DFT results

formula; case; method; remark; result
SiO2 on Si0.75Ge0.25(001) pseudomorphic to Si; Si dangling bond (backed by two Si and one Ge, a centre of the Pb family) with added S near the interface, 0.9 angstroms inside the Si0.75Ge0.25 from interface 1; HISS; "one site in one model; the site was built around H, so may be tight; a lower structure may be missing; the passivant also bonds to other atoms; the defect moves or rebonds away from this site; not checked against measurements"; "binding energy (positive if bound) relative to a free S atom (charge +1 before and after) 3.56 eV; binding energy (positive if bound) relative to a free S atom (Fermi level at the VBM of Si0.75Ge0.25) 3.41 eV"
an O vacancy with added S near the interface of amorphous HfO2 on amorphous SiO2; 0.3 Å into the amorphous HfO2 from interface 1; DFT-r2SCAN; "one site in one model; a lower structure may be missing; includes a wider rearrangement of the stack; not checked against measurements"; binding energy (positive if bound) relative to a free S atom (charge +2 before and after) 1.87 eV
V_O+S near the SiO2/4H-SiC polar-face interfaces; 0.9 Å inside the amorphous SiO2 layer from interface 1, which it forms with the Si face ((0001)) of 4H-SiC; HISS; "one site in one model; its rebonding leaves an atom further out short of a bond; not checked against measurements"; binding energy (positive if bound) relative to a free S atom (charge +2 before and after) 2.09 eV
an N vacancy with added S near the interface of Al2O3 on GaN(0001); 1.5 Å into the GaN from interface 1, the Ga face, (0001), of GaN against Al2O3; HISS; "one site in one model; the defect moves or rebonds away from this site; includes a wider rearrangement of the stack; not checked against measurements"; "binding energy (positive if bound) relative to a free S atom (charge +1 before and after) 4.41 eV; binding energy (positive if bound) relative to a free S atom (Fermi level at mid-gap of GaN) 4.41 eV"